Calculated properties

amorphous SiO2 with 4.1 OH per nm², reaction O-H* + Si2Cl6 → O-Si(SiCl3)Cl2* + HCl at a full inhibitor layer of (dimethylamino)trimethylsilane (bound by SiMe3(NMe2) + H* → SiC3H9* + C2H7N; 2.8 per nm²), 1.45 nm² cell, gas at 10 Pa
functional: transition-state theory on optB88-vdW//r2SCAN+rVV10
remark: not checked against measurements; one patch of a glass that a learned potential made; the slab has a lower form; with estimated vibrations
log10 of the rate constant from the adsorbed state in s⁻¹ at 400 °C: -7.1

dissociative electron ionisation of an isolated NH$_2$I molecule giving neutral NHI, H⁺ and 2 outgoing electrons
functional: PBE0-D3(BJ)//ωB97X-D3(BJ)
remark: not checked against measurements
thermochemical threshold at 0 K: 17.52 eV

single gas-phase pair of neutral Br and Ba atoms, lowest state found, head-on (180° c.m. scattering), c.m. energies
functional: scalar-relativistic Hartree-Fock
remark: not checked against measurements
classical turning point at 1 eV: 2.175 angstrom
classical turning point at 3 eV: 2.081 angstrom
classical turning point at 10 eV: 1.877 angstrom
classical turning point at 30 eV: 1.602 angstrom
classical turning point at 100 eV: 1.257 angstrom
classical turning point at 300 eV: 0.956 angstrom

silicon-rich hydrogenated amorphous silicon nitride (SiN:H) with 13% H (modelled as Si52N56H16), reaction Si-H + H2O → Si-OH + H2 of one molecule with one Si-H bond, at one 1.49 Å bond picked for a low transition state and for a low product, with the attacked Si bonded to 2 H and 2 N, and the leaving H to 1 Si, with the molecule beside it, before it reacts
functional: r2SCAN+rVV10
remark: the glass is a bond-switching model
partial charge of the attacked silicon from Bader analysis: 2.90 e
q$_{Bader}$(leaving H): -0.66 e
QTAIM charge of the molecule's O atom: -1.28 e
Bader charge q(H) of the transferred atom: 0.60 e

gaseous AlBrI, name: bromoiodoaluminium
functional: PBE0-D3(BJ)//ωB97X-D3(BJ)
remark: not checked against measurements
vertical ionization potential: 8.27 eV
EA (vertical): 1.86 eV
AEA: 2.46 eV
VDE of the anion: 2.89 eV

alpha-Al$_2$O$_3$, carbon at the oxygen position, charge -1, C2 symmetry, local vibrational mode: the 2nd highest of 2
functional: HSE06 at r2SCAN's lattice
remark: its lab check passed, but had no case like this; may lie within the host's longitudinal optical band
mode frequency (harmonic): 885 cm^-1

Ga-Zn-O in the amorphous phase (Ga:Zn at. ratio 2:1), Ga atom (neighbours O at 1.79, 1.84 and 1.90 Å; H at 1.64 Å; nearest metal Ga at 3.00 Å; 1.64 Å from the defect) at an O vacancy holding one H (charge +1; as H on metal; the missing O was bonded to 3 Ga; nearest metals Ga at 1.8 Å, Ga at 2.0 Å, Ga at 2.3 Å, Ga at 3.3 Å and Zn at 3.4 Å)
functional: r²SCAN
remark: not checked against measurements; a learned potential made the glass; without the cell's charged background, about 0.2 eV higher per unit of positive charge; with the core hole its sign may differ
initial-state Ga 1s core-level binding energy shift relative to the Ga average in the defect-free film: 0.67 eV
change in the atom's initial-state Ga 1s binding energy on introducing the defect: 0.46 eV

a-HfO$_2$ with a surface OH coverage of 6.7 per nm², bis(dimethylamino)dimethylsilane adsorbed, in-plane cell area 1.19 nm², pressure of the gas 10 Pa
functional: transition-state theory on rev-vdW-DF2//r2SCAN+rVV10
remark: not checked against measurements; one patch of a glass that a learned potential made
log10 of the equilibrium fractional coverage of the molecular (non-dissociated) precursor state at 250 °C, ignoring its reactions: -7.7

gaseous CBr2I2, name: dibromodiiodomethane
functional: ωB97X-D3(BJ)
zero-point vibrational energy: 0.190 eV
lowest vibrational frequency in the harmonic approximation: 102 cm^-1
highest ν$_{harm}$: 721 cm^-1

gaseous MoF2Cl3, name: trichlorodifluoromolybdenum
functional: CCSD(T)//ωB97X-D3(BJ)
remark: not checked against measurements; a large triples correction
vertical ionization potential: 9.66 eV

amorphous In-Ga oxide (In:Ga = 1:2), O atom (bonded to 1 In and 2 Ga; 3.15 Å from the defect) at an O vacancy holding two H (charge 0; as two H on metals; the missing O was bonded to 1 In and 2 Ga; nearest metals Ga at 1.9 Å, In at 2.4 Å, In at 3.1 Å, Ga at 3.3 Å and Ga at 3.4 Å)
functional: LAK on r2SCAN geometries
remark: such values missed their lab check; a learned potential made the glass; includes a lasting rearrangement of the glass
C_Q (e²qQ/h) of ¹⁷O: -4.28 MHz

NiAl (Pm-3m), in compression along [110], other stresses relaxed
functional: PBEsol
remark: not checked against measurements
compressive σ$_{ideal}$ (Cauchy stress, first peak): 16.4 GPa
compressive engineering strain at peak stress: 12.8 %

amorphous TiO2, one Ar atom, at one cell's lowest site, centred 2.34 Å from the nearest atom of the undisturbed glass, closest contact Ar to O 2.63 Å, at rest
functional: r2SCAN+rVV10
remark: a learned potential made the glass
highest harmonic vibrational wavenumber of the guest in the rigid glass: 220 cm^-1
rigid-host harmonic frequency ω of guest mode 2 (in descending order of frequency): 180 cm^-1
3rd highest harmonic frequency from the guest-only partial Hessian: 140 cm^-1

AlN (P63mc), slip by 1/3[-12-10] on (10-10), between atomic planes 1.79 Å apart
functional: PBEsol on r2SCAN geometries
remark: not checked against measurements
unstable SFE with out-of-plane relaxation only: 2468 mJ/m²

reaction Ru(dmbd)* + O* → Ru(CH3C(CH)C(CH2)CH3)* + OH* on Ru(10-11), dmbd: 2,3-dimethylbutadiene
functional: rev-vdW-DF2
C-H separation at the saddle point for the dissociating bond: 1.42 angstrom
H-O bond length in the transition state (forming bond): 1.25 angstrom
magnitude of the imaginary frequency at the transition state in the rigid-slab approximation: 1486 cm^-1
Q$_{ads}$^TS (Bader, net): -0.68 e
zero-point energy contribution to the forward activation barrier: -0.12 eV

4H-SiC, pair made of the carbon vacancy and phosphorus at the carbon position, 4H polytype, charge 0, spin 1/2, on the hexagonal site of C and the quasi-cubic site of C, about Cs symmetry, nucleus: Si with 3 C at 1.90 to 1.92 Å, with the most spin, mean of 2 alike
functional: PBEsol on HSE06 geometries
remark: this charge is never the stable one; the isotropic part lacks core polarization
A$_{iso}$(²⁹Si): -227 MHz
anisotropic part b of the silicon-29 hyperfine interaction (where A∥ = a + 2b): -25.0 MHz